## bare TiN(100), surface N atom (bonded to 5 Ti, and to C of the adsorbate; level with the adsorbate-free surface's top heavy atom) beside intact adsorbed CH2, coverage 0.86 per nm²
r²SCAN+rVV10 results
min. N-Ti bond distance: 2.19 Å
largest bond length d(N–Ti): 2.22 Å
surface–adsorbate N–C bond length: 1.46 Å